When Ni₂IrPt₂ (space group R-3m) is calculated with DFT-r2SCAN, the largest atom-resolved magnetic moment is 0.94 μ_B, the spontaneous magnetization is 0.00 T, the magnitude of the spin polarisation P at the Fermi energy is 0.00 % and the ferromagnetic stabilization energy relative to the lowest competing magnetic order is -26 meV per magnetic atom.
We ran r2SCAN+rVV10 on GaAl4N5 (space group P21) and found that its shear modulus of elasticity is 128 GPa and its elastic modulus (E) is 319 GPa.
We ran DFT-r2SCAN on Ta₇Al (space group Im-3m) and found that its formation enthalpy is -0.07 eV atom⁻¹.
When Pt₂AuSe₆ (space group C2/m) is calculated with r2SCAN+rVV10, the formation enthalpy is -0.26 eV atom⁻¹.
When SrCu2Mo2O8 (space group P-1) (no spin) is calculated with r2SCAN+U, the average volume per atom is 13.6 A^3/atom.
When La₄AlBiTe₂ (space group P4/mmm) is calculated with DFT-r2SCAN, the average volume per atom is 34.8 A^3/atom.
When Ba₂ZnGa₂N₄ (space group P2₁/c) is calculated with DFT-r2SCAN, the shear modulus of elasticity is 46 GPa and the elastic modulus (E) is 116 GPa.
We ran r2SCAN+rVV10 on RbVN2 (space group C2/c) and found that its average surface energy of the equilibrium crystal shape is 0.62 J m⁻², its largest {hkl} Wulff area fraction is 64 %, its ECS flatness is 4.09, its elongation of the crystal's equilibrium form is 1.18, its Wulff crystal sphericity is 0.67 and its formation energy of a 5-nanometer particle is -0.837 eV atom⁻¹.
We ran DFT-HSE06 on EuSc₂₂HfTe₁₂Se₂₄ (space group Pmm2) and found that its calculated VBM–CBM gap is 1.00 eV.
When Ag₇MnTiV₇O₈F₃₂ (space group P1) is calculated with DFT-HSE06, the calculated VBM–CBM gap is 2.56 eV.
When a dilute O solute in Sc4HfN3 (space group P63/mmc) is calculated with DFT-r2SCAN, the ΔH_sol(O on N site) is -7.69 eV, the solution energy of O on the N site at saturation is -0.68 eV and the ΔV per O-for-N substitution is -0.4 Å^3.
When Li₃MgSiN₃ (space group Pbca) is calculated with DFT-r2SCAN, the B0 is 86 GPa.